First-principles data

tetragonal ZrOS(100) surface, 7.2 Å thick film by PBE → E$_{surf}$ 0.76 J/m^2
Th$_{2}$Al(101) surface (space group I4/mcm), 4.5 Å thick film by r²SCAN+SOC (remark: doubtful: it includes the strain energy of another functional's geometry) → E$_{surf}$ 1.33 J/m^2